Computed values

Ti3NbIn2 in P-3m1 | r2SCAN | n(Ti 3d) per atom summed over filled states: 2.8 | centroid of the occupied Ti 3d PDOS (E$_{F}$ = 0): -1.21 eV | n(Nb 4d) per atom summed over filled states: 4.5 | centroid of the occupied Nb 4d PDOS (E$_{F}$ = 0): -1.24 eV | n(In 5s) per atom summed over filled states: 1.1 | centroid of the occupied In 5s PDOS (E$_{F}$ = 0): -6.13 eV
Nd$_{2}$CeRb$_{3}$Se$_{6}$ in C2/m, #12 | r2SCAN+rVV10 | n(Se 4p) per atom summed over filled states: 4.9 | occupied Se 4p band center relative to the valence band maximum: -2.65 eV
SnRhNiTi in I$\bar{4}$m2, #119 | r2SCAN | n(Sn 5s) per atom summed over filled states: 1.3 | centroid of the occupied Sn 5s PDOS (E$_{F}$ = 0): -8.94 eV | n(Sn 5p) per atom summed over filled states: 3.1 | centroid of the occupied Sn 5p PDOS (E$_{F}$ = 0): -4.13 eV
AlSrGe in P$\bar{6}$m2, #187 | r2SCAN | n(Al 3p) per atom summed over filled states: 2.5 | centroid of the occupied Al 3p PDOS (E$_{F}$ = 0): -3.27 eV | n(Ge 4s) per atom summed over filled states: 1.3 | centroid of the occupied Ge 4s PDOS (E$_{F}$ = 0): -9.43 eV | n(Ge 4p) per atom summed over filled states: 3.5 | centroid of the occupied Ge 4p PDOS (E$_{F}$ = 0): -3.05 eV